First-principles data

We ran WC on KLiZnTe2 (I-4m2) and found that its volume per atom is 28 Å3/atom.